Calculations on InAl7Pt6Si [P1] with LDA (remark: doubtful: it includes the strain energy of another functional's geometry) yield an energy of mixing from Pt6In8Si and Pt6Al8Si in the R-3 structure of 15.65 meV/atom.